Crystal; Space group; System; Functional; Remark; Overall reaction energy, normalised to the number of atoms removed [eV]
chlorinated (1̄11) facet of m-HfO₂ carrying 9.2 Cl per square nanometre; -; reaction Hf* + 4 Cl* + en(g) → Hf vacancy + HfCl4(en)(g) (en = ethylenediamine) at a top Hf atom (originally bonded to 4 O and 3 Cl), 1.31 nm² surface cell; ωB97M-V//r2SCAN+rVV10; "not checked against measurements; includes the strain of a crowded layer; may include a rearrangement of the surface"; -0.42
LaF₃ (0001); -; reaction La* + 3 F* + N2H4(g) → La vacancy + LaF3(N2H4)(g) at a top La atom (originally bonded to 9 F), 1.33 nm² surface cell; HSE06-D3(BJ)//r2SCAN+rVV10; not checked against measurements; 4.82
GaF₃ bulk; R-3c; etch reaction GaF3(s) + HI(g) → GaF2I(g) + HF(g); rev-vdW-DF2//r2SCAN+rVV10; only r2SCAN+rVV10 has a lab check's verdict; 1.58
5-coordinated surface site of ScF₃ (100); -; reaction Sc* + 3 F* + HI(g) → Sc vacancy + ScF2I(g) + HF(g) at a top Sc atom (originally bonded to 5 F), 1.62 nm² surface cell; r2SCAN+rVV10; "this method missed its lab check on which materials etch; the vacancy's form may be peculiar to r2SCAN+rVV10"; 5.57
fluorinated monoclinic ZrO2(-111), with 18.0 F per nm²; -; reaction Zr* + 4 F* + pyridine(g) → Zr vacancy + ZrF4(py)(g) (py = pyridine) at a top Zr atom (originally bonded to already come out onto the surface, 6.4 Å from its site, and has 6 F), in a rebuilt form of the surface, 1.33 nm² cell; ωB97M-V//r2SCAN+rVV10; "not checked against measurements; the surface has many rebuilt forms, and lower ones may exist; the surface is metastable, as it has a lower form"; 1.41
MnCl₂ (101̄4); -; reaction Mn* + 2 Cl* + NH3(g) → Mn vacancy + MnCl2(NH3)(g) at a top Mn atom (originally bonded to 5 Cl), 1.58 nm² surface cell; r2SCAN+rVV10; not checked against measurements; 1.73
CuCl2(001); -; reaction Cu* + 2 Cl* + C2H6(g) → Cu vacancy + CuCl(C2H5)(g) + HCl(g) at a top Cu atom (originally bonded to 4 Cl), 1.67 nm² cell; RPBE//r2SCAN+rVV10; "r2SCAN+rVV10 missed its lab check on which materials etch; a lower magnetic state may exist; its electronic state is in doubt"; 2.58
amorphous HfF4; -; reaction Hf* + 4 F* + HBr(g) → Hf vacancy + HfF3Br(g) + HF(g) at a top Hf atom (originally bonded to 6 F), 1.39 nm² cell; r2SCAN+rVV10; "this method missed its lab check on which materials etch; one site of one small amorphous model"; 3.17
YF₃ bulk; Pnma; etch reaction YF3(s) + 3 HNMe2(g) → Y(NMe2)3(g) + 3 HF(g); rev-vdW-DF2//r2SCAN+rVV10; only r2SCAN+rVV10 has a lab check's verdict; 8.36
ZnF₂ (110); -; reaction Zn* + 2 F* + 2 H(Me2amd)(g) → Zn vacancy + Zn(Me2amd)2(g) + 2 HF(g) (Me2amd = N,N'-dimethylacetamidinate) at a top Zn atom (originally bonded to 5 F), 1.65 nm² surface cell; ωB97M-V//r2SCAN+rVV10; r2SCAN+rVV10 missed its lab check on which materials etch; 3.82
In₂O₃ bulk; Ia-3; etch reaction 1/2 In2O3(s) + 3 HCl(g) + PMe3(g) → InCl3(PMe3)(g) + 1.5 H2O(g); rev-vdW-DF2//r2SCAN+rVV10; "only r2SCAN+rVV10 has a lab check's verdict; the last uptake includes an O atom's return to its site"; -1.76
F-terminated α-Al₂O₃(0001) (15.3 F/nm²); -; reaction Al* + 3 F* + 3 CH4(g) → Al vacancy + Al(CH3)3(g) + 3 HF(g) at a top Al atom (originally bonded to 3 O and 3 F), 1.37 nm² surface cell; ωB97M-V//r2SCAN+rVV10; r2SCAN+rVV10 missed its lab check on which materials etch; 10.45
LaCl₃ bulk; P63/m; etch reaction LaCl3(s) + 3 CH4(g) → La(CH3)3(g) + 3 HCl(g); RPBE//r2SCAN+rVV10; only r2SCAN+rVV10 has a lab check's verdict; 9.55
SnF₄ (001); -; reaction Sn* + 4 F* + Sn(acac)2(g) → Sn vacancy + SnF3(acac)(g) + SnF(acac)(g) at a top Sn atom (originally bonded to 6 F), 1.65 nm² surface cell; rev-vdW-DF2//r2SCAN+rVV10; r2SCAN+rVV10 missed its lab check on which materials etch; 2.65
fluorinated wurtzite ZnO (101̄0) surface with an F coverage of 11.9 nm⁻²; -; reaction Zn* + 2 F* + iPrOH(g) → Zn vacancy + ZnF(OiPr)(g) + HF(g) at a top Zn atom (originally bonded to 4 F and 1 O), 1.34 nm² surface cell; HSE06-D3(BJ)//r2SCAN+rVV10; "r2SCAN+rVV10 missed its lab check on which materials etch; the surface is metastable, as it has a lower form"; 2.88
AlF₃ bulk; R-3c; etch reaction AlF3(s) + 2 HI(g) → AlFI2(g) + 2 HF(g); RPBE//r2SCAN+rVV10; only r2SCAN+rVV10 has a lab check's verdict; 2.37